Computed values

Q: What does vdW-DF-cx give for a slab model of the (100) surface of Hf2Si (roughly 10 Å in thickness, outermost Hf sites occupied by Zr)?
A: The work function is 2.24 eV.

Q: What does PBEsol give for the (100) surface plane of HfPdGa2 (Pnma, orthorhombic) (9.8 Å slab)?
A: The work function is 4.38 eV.

Task: estimate the HSE06 result for the (001) surface plane of CoNi2Al2 (I4/mmm, tetragonal) (14.4 Å slab).
Answer: work function 4.71 eV

Task: estimate the r2SCAN+SOC result for the (100) surface plane of LaPtAuSi2 (P4/nmm, tetragonal) (6.5 Å slab).
Answer: work function 4.06 eV

Q: What does r2SCAN+rVV10 give for the (110) surface plane of XA-type Fe2CoSi (3.9 Å slab)?
A: The work function is 4.78 eV.

Q: What does WC give for a slab model of the (10-11) surface of Al (roughly 11 Å in thickness, outermost Al sites occupied by Co)?
A: The work function is 4.29 eV.

Task: estimate the r2SCAN result for the (100) surface plane of Ag4ZnIn2 (C2/m, monoclinic) (17.4 Å slab) (remark: doubtful).
Answer: work function 3.99 eV

Q: What does BEEF-vdW give for the (110) surface plane of Sc3Co2Pd (P4/mmm, tetragonal) (4.4 Å slab)?
A: The work function is 3.64 eV.